First-principles data

crystal; functional; a-axis length [Å]; unit-cell edge length b [Å]; cell parameter along the c axis [Å]; ∠(a, c) [deg]
monoclinic KYbW2O8; vdW-DF2; 11.014; 10.523; 7.746; 131.47